Computed values

GaAl7N8 (Cm, no. 8), Sb_Ga center, an ordered alloy by r²SCAN → distance from the Sb atom to its nearest neighbour, N (charge +1) 2.08 Å, displacement of the Sb atom from the lattice site (charge +1) 0.04 Å, distance from the Sb atom to its nearest neighbour, N (charge 0) 2.08 Å, displacement of the Sb atom from the lattice site (charge 0) 0.04 Å, distance from the Sb atom to its nearest neighbour, N (charge -1) 2.12 Å, displacement of the Sb atom from the lattice site (charge -1) 0.24 Å